Calculated properties

* magnesium-doped wurtzite ZnO (33.3% of cation sites), (0001) film, in-plane biaxial strain +3%, a single quasi-random Zn32Mg16O48 configuration: r²SCAN+rVV10 mean atomic charge of Zn from Bader analysis 1.28 e, mean atomic charge of Mg from Bader analysis 1.74 e, mean atomic charge of O from Bader analysis -1.43 e